Si vacancy with added 2 H near the interface of nitrided SiO2 on 4H-SiC(11-20), depth 2.2 Å in 4H-SiC, interface 1; HISS (remark: one site in one model; a broken-symmetry spin state; the same calculation in HSE06 missed its lab check); ε(0/-1) − E_VBM, 4H-SiC 1.90 eV